When Cl substituting for S (site 3 of 3) in W3MoS3Te5 in P1 (1 in 6) is calculated with rev-vdW-DF2 (remark: doubtful: it includes the strain energy of another functional's geometry), the ΔE_sub is 1.2 eV. When Cd substituting for Al in Nb2AlC MAX phase in P63/mmc (25% Cd) is calculated with PBEsol, the DOS near EF (about ±0.4 eV) is 0.406 states/eV per atom. When tetragonal InSc8S4 in I4/m is calculated with BLYP (remark: doubtful: it includes the strain energy of another functional's geometry), the heat of formation is -1.2 eV/atom. We ran r2SCAN on the (110) surface of Fe3CoNi in P4mm (3.5 Å film) and found that its DOS near EF (about ±0.2 eV) is 0.838 states/eV per atom and its max. atomic spin moment ms is 3.098 Bohr magnetons. We ran LDA+U on trigonal NiSrBaF6 in P3m1 (remark: doubtful) and found that its electron band mass is 4.59 m_e. We ran r2SCAN on a (010) slab of monoclinic AuCoHf2 in P2_1/m (6.2 Å film) and found that its work function φ is 4.0 eV. We ran BLYP on cubic Ir3Ba2O9 in I23 (remark: doubtful: it includes the strain energy of another functional's geometry) and found that its heat of formation is -1.6 eV/atom. We ran PBEsol on neutral V_Ga (site 2 of 2) in tetragonal Ga2NiRh4Mn in P4/mmm (32-atom cell) and found that its DOS near EF (about ±0.4 eV) is 0.917 states/eV per atom, its spin polarisation of the electronic states near the Fermi level is 8.20 %, its total spin magnetic moment of the cell is 22.87 Bohr magnetons and its max. atomic spin moment ms is 3.308 Bohr magnetons. We ran HSE06 on a (010) slab of orthorhombic silver gallium disulfide (AgGaS2) in Pmn2_1 (15.8 Å film) and found that its surface energy per unit area is 0.2 J m⁻². We ran r2SCAN on a sheet of Mg2MnCl6 in C2/m (1 layer) and found that its hole conductivity effective mass (directional harmonic mean) is 1.591 m_e and its max. atomic spin moment ms is 4.564 Bohr magnetons. We ran LDA on a neutral Cr-on-Zn antisite (3-fold site) in CrZnSF5 in P1 (32-atom cell) and found that its total spin magnetic moment of the cell is 14 Bohr magnetons and its max. atomic spin moment ms is 3.093 Bohr magnetons. We ran PBEsol on the (100) surface of Ba2Cu4Zn5 in C2/m (10.2 Å film) and found that its surface energy per unit area is 1.1 J m⁻². When W_Hf (site 1 of 4) in trigonal NbHf4TiC6 in P3m1 (1 in 16) is calculated with r2SCAN (remark: doubtful), the ΔE_sub is 1.9 eV. We ran r2SCAN on Cd_Ag (11-fold site) in hexagonal Al4Ag6Y in P-6m2 (1 in 18) and found that its DOS near EF (about ±0.4 eV) is 0.290 states/eV per atom. We ran r2SCAN on the (001) surface of RuAs3 in P-1 (11.6 Å film) and found that its theoretical electronic band gap is 0.0 eV. When neutral O_i in monoclinic WMnCa2O6 in P2_1/c (40-atom cell, from the pure elements) is calculated with PBEsol (remark: not the ground state), the E_form is -0.5 eV.